- Ag2HgGeTe4 (110) in I-4, #82: r2SCAN+rVV10 surface energy 0.4 J/m2
- LiCuTe in P63mc, (0001) surface: r2SCAN+rVV10 (remark: may be polar) surface energy 0.6 J/m2
- Mn2GeC in P63/mmc, (10-11) surface: GGA-PBEsol surface energy 1.9 J/m2
- Co2MnO5(OH) in Pmn2_1, #31, (010) slab: r2SCAN+rVV10 surface energy 1.4 J/m2
- B2S3 (110) in I2_13, #199: r²SCAN (remark: may be polar) surface energy 0.2 J/m2
- MgNi2Pd5 (001) in P4/mmm, #123: r²SCAN surface energy 1.5 J/m2
- KNaTc2O6 (001) in P4/mmm, #123: r²SCAN surface energy 0.9 J/m2
- FeTe2 (211) in Pa-3, #205: r2SCAN+rVV10 surface energy 0.6 J/m2
- K5Ag4TbCu4F32 (110) in P4, #75: r²SCAN surface energy 0.3 J/m2
- Zr4IrSi4 (20-1) in C2/m, #12: r²SCAN surface energy 1.9 J/m2
- TaMn2Fe6 (031) in Imm2, #44: r²SCAN surface energy 2.4 J/m2
- Sc4Zr5S9 (20-23) in P-6m2, #187: r2SCAN+rVV10 surface energy 1.6 J/m2
- CaFe2O4-type BaGd2O4 (001): r²SCAN surface energy 0.8 J/m2
- NaFeS2 in I-42d, (213) surface: r²SCAN (remark: may be polar) surface energy 0.6 J/m2
- AsTeCl (11-20) in R3m, #160: r2SCAN+rVV10 (remark: perhaps lowered by a distortion) surface energy 0.4 J/m2
- CsK2LiGe2Si2 (010) in Cmcm, #63: r²SCAN surface energy 0.3 J/m2
- ordered Mg0.25Zn0.75O (102) in I-42m, #121: r²SCAN surface energy 1.2 J/m2
- V2Fe4ZnSi (201) in P4/mmm, #123: r²SCAN surface energy 2.5 J/m2
- KNO (110) in Imm2, #44: r2SCAN+rVV10 (remark: perhaps lowered by a distortion) surface energy 0.2 J/m2
- CsMoO3F (111) in P-42_1m, #113: r2SCAN+rVV10 surface energy 0.5 J/m2
- CaFe6O10 (100) in P-1, #2: r2SCAN+U surface energy 1.2 J/m2
- Hf2V2C3 (31-1) in C2/m, #12: r²SCAN surface energy 2.1 J/m2
- Ni3Pd11Sb2 (010) in Pmmn, #59: r²SCAN surface energy 1.5 J/m2
- Nb2MnFe3 (20-21) in P6_3/mmc, #194: r²SCAN surface energy 2.6 J/m2